DFT results

- bilayer with CaFI on top of PtO2: r²SCAN+rVV10 with HSE06 band edges CBO (CaFI relative to PtO2) 2.97 eV
- HfB2(0001) (P6/mmm)/CaSnO3(0001) (R-3) junction: r²SCAN+rVV10 closest atomic contact across the interface 2.04 angstrom, interface dipole 4.35 eV
- Cmc21 K2Se3(110) on P-3m1 AgScSe2(0001), fit 2: r²SCAN+rVV10 with HSE06 band edges VBO (K2Se3 relative to AgScSe2) -1.29 eV, CBO (K2Se3 relative to AgScSe2) -1.16 eV
- Fm-3m DyH2(111) on R-3c CaCO3(10-14): r²SCAN+rVV10 (remark: this method failed a lab check: work of separation) work per unit area to separate the interface into two free surfaces 0.739 J m-2
- V3GaC in #63: DFT-r2SCAN compression modulus 195 GPa
- GaAs(110) (F-43m) with an YZn(110) (Pm-3m) overlayer: r²SCAN+rVV10 with HSE06 band edges (remark: this method failed a lab check: a barrier's change between two metals on one substrate) φBn 0.507 eV, φBp 0.799 eV
- ZrSi2(001) (Cmcm)/LaAlO3(10-14) (R-3c) junction: r²SCAN+rVV10 (remark: this method failed a lab check: work of separation) work per unit area to separate the interface into two free surfaces 1.23 J m-2
- Mo3Te4(10-11) (R-3)/Ti5Si3(10-10) (P63/mcm) junction, fit 2: r²SCAN+rVV10 work per unit area to separate the interface into two free surfaces 2.18 J m-2, closest atomic contact across the interface 2.55 angstrom, contact potential difference Φ(Mo3Te4) − Φ(Ti5Si3) 1.42 eV
- I4/mmm Sm2O2Te(103) on Pm-3m BaSnO3(110): r²SCAN+rVV10 with HSE06 band edges (remark: 4f levels left out) VBO (Sm2O2Te relative to BaSnO3) 2.31 eV, CBO (Sm2O2Te relative to BaSnO3) 1.75 eV
- Fm-3m LuN(100) on Pmc21 InGaN2(010) [wurtzite (10-10)]: r²SCAN+rVV10 with HSE06 band edges VBO (LuN relative to InGaN2) 1.08 eV, CBO (LuN relative to InGaN2) 0.553 eV
- bilayer with ZrSSe on top of WTeS: HSE06 with r²SCAN's spin-orbit shift theoretical bandgap of WTeS 1.65 eV, theoretical bandgap of ZrSSe 1.38 eV
- SrNb2O6(011) (P21/c) on Ba2TiO4(001) (P21/c): r²SCAN+rVV10 with HSE06 band edges VBO (SrNb2O6 relative to Ba2TiO4) -0.369 eV, CBO (SrNb2O6 relative to Ba2TiO4) -1.62 eV